{"formula": "N on O's site with added H near the interface of amorphous HfO2 on amorphous InGaZn4O7", "case": "0.5 Å into the amorphous InGaZn4O7 from interface 1", "xc": "r2SCAN", "remark": "one site in one model; the glass itself may hold the carrier; the passivant doesn't stay bonded at the defect; its depth differs with its charge; the same calculation in HSE06 missed its lab check", "(+3/+2) charge transition level above the a-InGaZn4O7 VBM [eV]": 0.73, "(+3/0) charge transition level above the a-InGaZn4O7 VBM [eV]": 0.71, "(+2/0) charge transition level above the a-InGaZn4O7 VBM [eV]": 0.70}
{"formula": "oxygen vacancy with incorporated sulfur near the interface between amorphous Al2O3 and the amorphous InGaZn4O7 beneath it", "case": "d_int = 0.2 Å (in a-Al2O3, from interface #1)", "xc": "HISS", "remark": "one site in one model; a metastable level in HSE06; the glass itself may hold the carrier; includes a wider rearrangement of the stack; the same calculation in HSE06 missed its lab check", "(+4/+3) charge transition level above the a-InGaZn4O7 VBM [eV]": 2.79, "(+3/+2) charge transition level above the a-InGaZn4O7 VBM [eV]": 0.50}